Calculated properties

Crystal & Space group & System & Method & Remark & Result \\
\hline
cubic Cs$_2$NaTlF$_6$ & Fm$\bar{3}$m, No. 225 & neutral $\mathrm{Na_{i}}$ defect, supercell size: 40 atoms & r2SCAN+D3(BJ)-ATM & doubtful & net magnetic moment of the simulation cell (spin only) 0.926 Bohr magnetons; maximum local spin moment 0.114 Bohr magnetons \\
ZrFeSb & P63mc & (11-20) surface, 6.5 Å film & r²SCAN & doubtful & surface energy σ 1.3 J/m² \\
hexagonal La$_3$Pt$_2$In$_3$ & P$\bar{6}$2m, No. 189 & - & PET-OMat-S (machine-learned potential) & - & elastic modulus C$_{44}$ 30.71 GPa; Poisson's ratio (Hill) 0.332; longitudinal sound velocity v$_l$ (polycrystalline) 3.259 km/s; polycrystalline shear wave velocity 1.633 km/s; Debye temperature from elastic wave velocities 182.1 K \\
trigonal GaGeSb & P$\bar{3}$m1, No. 164 & $\mathrm{Si_{Ge}}$ defect, 1 out of 8 & PET-OMat-S (machine-learned potential) & - & ΔE$_{sub}$ 0.2 eV \\
orthorhombic Nb$_2$B$_3$ & Cmcm, No. 63 & - & TPSS & - & mean density of states in a window of roughly ±0.4 eV centred on E$_F$ 0.286 states/eV per atom \\
tetragonal PtAgCu$_3$ & I4mm, No. 107 & neutral $\mathrm{Ag_{Pt}}$ defect, supercell size: 25 atoms & r²SCAN & doubtful & mean density of states in a window of roughly ±0.4 eV centred on E$_F$ 0.345 states/eV per atom \\
Ba3SrTa2O9 & P-3m1 & Al substituting for Ta, 1 in 4 & GW (G0W0@r2SCAN) & - & calculated widest band gap in the vicinity of the Fermi level 2.747 eV; calculated energy of the lowest unoccupied state relative to the highest occupied state 1.376 eV \\
Ga3AlP2Sb2 & Cmm2 & neutral Al vacancy, 32-atom cell, from the pure elements & r²SCAN & - & formation energy E$_f$ 2.9 eV \\